DD-PBE0 on r²SCAN geometries predicts that an extra Ag atom in organosilicate glass (SiCOH) whose bridges are one-quarter CH2 (defect charge 0, ensemble average over cells) (remark: not checked against measurements; the glass is a bond-switching model) has a barrier to migrate 10 Å from its lowest site of 0.45 eV.
HSE06 on r²SCAN geometries predicts that C-site F at an a-type TED in SiC in P63mc, #186 (polytype 4H, 1/3⟨11-20⟩(1-100) slip system, ξ = [0001], minimum-energy core among those found, linear defect density of 1 per 10.1 Å) (remark: the same calculation in r2SCAN missed its lab check in Si; may not be converged with the cell's size; a better reconstructed core would probably bind less) has a binding energy to the dislocation (positive if they attract, Fermi level at mid-gap, charge 0 at the core and +1 in the bulk) of 5.34 eV, a binding energy to the dislocation (positive if they attract, charge +1) of 5.00 eV and a binding energy to the dislocation (positive if they attract, charge 0) of 6.67 eV.
LAK on r²SCAN geometries gives an O atom (bonded to 2 Ga and 1 Zn at 1.84 to 1.91 Å) in amorphous Ga-Zn-O with Ga:Zn = 2:1 (quenched sample no. 8, free of defects) (remark: such values missed their lab check; a learned potential made the glass) a quadrupole coupling C_Q of ¹⁷O of 4.64 MHz.
PBEsol + Landauer transport gives fcc Cu Σ27 (115)[1-10] STGB with W (on Cu sites, solute coverage 1.0 atoms/nm²) (remark: the same calculation in r2SCAN missed its lab check on pure metals' clean boundaries; may depend on the cell's size; may not be converged; the boundary changed form in its last relaxation) a specific resistance added to the clean boundary's of 0.302 fΩ m², a specific resistance of 0.423 fΩ m², a mean electron reflection probability of 32.4 % and a Landauer conductance per area of 0.7655 ×10¹⁵ S/m².